First-principles data

Ba3B10O17Br2 in C2/c; r²SCAN shifted to the HSE06 gap; direct absorption onset at α = 1 μm⁻¹: 6.02 eV; calculated offset of the absorption onset above the band gap: 0.17 eV; direct absorption onset at α = 10 μm⁻¹: 6.75 eV; α_direct at λ = 589 nm: 0.00 per μm; ideal solar cell efficiency for a 0.5 μm thick absorber with direct absorption only: 0.0 %